Calculations on ordered TiNiSi0.5Ge0.5 in No. 11 with PET-OMat-S (machine-learned potential) yield an atomic volume of 14 Å³/atom.

With DFT (PBEsol), we obtain for Rb3RhH6 in No. 225 (under 3 GPa pressure) an atomic volume of 15 Å³/atom.

With WC, we obtain for CoGa2 in No. 123 an electronic density of states near the Fermi level (within about 0.2 eV) of 0.549 states/eV per atom and a mean Fermi speed of 5.331 10⁵ m/s.

Calculations on Rh2Pt4In7Sn in No. 6 (uniaxial strain ε = +0.8% along [100]) with DFT (PBEsol) yield an electronic density of states near the Fermi level (within about 0.4 eV) of 0.501 states/eV per atom, a total energy per atom referenced to zero strain of 0.069 meV atom⁻¹ and a σ (uniaxial, tension positive) of 0.214 GPa.

With r2SCAN meta-GGA, we obtain for LaFeAl2O6 in No. 123 (remark: not the ground state) an atomic volume of 10 Å³/atom.

Calculations on LaNi2Ge in No. 63 with HSE06 hybrid DFT yield a computed E_gap of 0.0 eV.

Calculations on HfScIr2 in No. 221 with DFT (PBEsol) yield a formation enthalpy of -0.9 eV/atom.

With r2SCAN meta-GGA, we obtain for PbGe4 in No. 166 an atomic volume of 26 Å³/atom.

With PET-MAD-S 1.6 (machine-learned potential), we obtain for CsLiHgF6 in P-31m an atomic volume of 18 Å³/atom.

With PBEsol+SOC, we obtain for ordered VSnS3.5Se0.5 in No. 156 an electronic density of states near the Fermi level (within about 0.4 eV) of 0.396 states/eV per atom, a maximum site-projected spin moment of 1.136 μB and a largest magnitude of the atomic orbital moment μL of 0.014 μB.

With HSE06 hybrid DFT, we obtain for CaNb2S6 in C2/m (-1% uniaxial strain along [100]) a computed E_gap of 1.7 eV.

With HSE06 hybrid DFT, we obtain for Pb3SnTi2O9 in No. 123 (under 1.5 GPa pressure) a computed E_gap of 2.9 eV.

Calculations on LiNbIrAl in P-43m with optPBE-vdW yield an atomic volume of 15 Å³/atom.

With DFT (PBEsol), we obtain for ZnHg3Te4 in P-43m a formation enthalpy of -0.2 eV/atom.

Calculations on tin disulfide in No. 227 with HSE06 hybrid DFT yield a computed E_gap of 2.1 eV. Experimentally, SnS2 (P-3m1) has a band gap of 2.28 eV (single crystal, 300 K, indirect, XPS and IPES).

Calculations on InAlPAs in P3m1 (+3% uniaxial strain along [1-100]) with r2SCAN meta-GGA yield an atomic volume of 25 Å³/atom.